Calculated properties

tetragonal Mg7Hg8GeSi16As32 [I-4] was studied in r2SCANh, where its calculated Eg (with SOC) equals 0.59 eV, its ρ equals 5.16 g/cc and its E_compound − E_competing phases equals 36 meV atom⁻¹.

Within HSE06, orthorhombic Sc23Al40SbO96 [C222] is found to have a calculated Eg (with SOC) of 3.98 eV.

triclinic Pb15Tm8MgSb8O48 [P1] was studied in r2SCANh (remark: 4f levels left out), where its calculated Eg (with SOC) equals 3.82 eV.

monoclinic La24In7SbO48 [Cm] was studied in r2SCANh, where its calculated Eg (with SOC) equals 3.18 eV, its ρ equals 6.33 g/cc and its E_compound − E_competing phases equals 40 meV atom⁻¹.

Within HSE06, tetragonal Ca14CdZnO16 [P4/mmm] is found to have a calculated Eg (with SOC) of 4.46 eV, a ρ of 3.83 g/cc and an E_compound − E_competing phases of 25 meV atom⁻¹.

Within HSEsol, triclinic SrMg3Cd8Te12 [P1] is found to have a calculated Eg (with SOC) of 1.71 eV, a ρ of 5.14 g/cc and an E_compound − E_competing phases of 47 meV atom⁻¹.

Within HSE06, tetragonal Li8BiMg48Sc7O64 [I4/mmm] is found to have a calculated Eg (with SOC) of 4.36 eV.

Ra4CaHf5O15 [R-3m] was studied in HSE06, where its calculated Eg (with SOC) equals 5.09 eV.

Within r2SCANh, monoclinic Zn31GeO16S16 [C2] is found to have a calculated Eg (with SOC) of 1.73 eV, a ρ of 4.87 g/cc and an E_compound − E_competing phases of 98 meV atom⁻¹.

monoclinic KBa16Cu15O24 [Cm] was studied in r2SCANh, where its calculated Eg (with SOC) equals 3.09 eV, its ρ equals 5.01 g/cc and its E_compound − E_competing phases equals 40 meV atom⁻¹.

triclinic YBi7Ti16O44 [P1] was studied in r2SCANh, where its calculated Eg (with SOC) equals 3.43 eV, its ρ equals 6.09 g/cc and its E_compound − E_competing phases equals 13 meV atom⁻¹.

orthorhombic Mg40CdZn7N32 [Imm2] was studied in r2SCANh, where its calculated Eg (with SOC) equals 1.97 eV, its ρ equals 3.39 g/cc and its E_compound − E_competing phases equals 111 meV atom⁻¹.